compound, symmetry, method, mean distance from Ta to its 11 nearest neighbours [Å], mean distance from Hf to its 11 nearest neighbours [Å]
Hf4Ta2In5, #15, DFT (PBE), 3.048, 3.107
Hf3Ta9In10, #12, DFT (PBE), 3.025, 3.051